DFT results

DFT-PBEsol gives monoclinic AlGa2InP4 (Cm, no. 8) ([010]–[001] shear strain: +3%) a strain energy per atom of 2.655 meV per atom and a shear stress of 1.322 GPa.
PET-OMat-S (machine-learned potential) gives monoclinic TiHfO4 (P21, no. 4) (under biaxial strain of +0.8% in the (001) plane) a strain energy per atom of 1.632 meV per atom and a mean in-plane stress σ∥ (positive = tensile) of 2.981 GPa.
DFT-PBE gives trigonal SnSiGe2 (P3m1, no. 156) (uniaxial [11-20] strain of +2.4%, laterally clamped) a strain energy per atom of 4.947 meV per atom and a uniaxial stress (+ tensile, − compressive) of 2.446 GPa.
non-SCC DFTB (tight binding) predicts that hexagonal SiO2 (P6222, no. 180) (uniaxial [1-100] strain of -4.5%, laterally clamped) has a strain energy per atom of 16.81 meV per atom and a uniaxial stress (+ tensile, − compressive) of -9.127 GPa.